trigonal Ta2WV2C5 (P3m1, No. 156)
functional: optB88-vdW
remark: doubtful: it includes the strain energy of another functional's geometry
formation energy: -0.2 eV atom⁻¹